Simulation summary

SrMg4Ga (space group Cmcm), (010) surface, ending in 2 Mg over Mg and, on the other side, ending in Mg over Sr
functional: r2SCAN
average surface energy: 0.73 J/m^2
mean direction-averaged surface stress (tensile positive): -0.1 N/m

Cr(SO4)F(11-1) (space group C2/c), top layer O, then S, O and 2 O, from the bulk band edges
functional: HSE06
ionization potential: 11.0 eV

Cu2HgGeSeS3 (space group Cm), Al on Ge's site, in the growth that favours it most
functional: r2SCAN with HSE06 band edges
energy of formation for net charge 0 with the electron chemical potential at the VBM: 1.06 eV
energy of formation for net charge -1 with the electron chemical potential at the VBM: 1.10 eV

Pa3Rh3Sb4 (space group I-43d), Se atom occupying a Sb lattice site
functional: DD-RSH-CAM
remark: further charges may be stable
(0/+1) charge transition level above the VBM: 0.24 eV
(0/+1) charge transition level below the CBM: 0.49 eV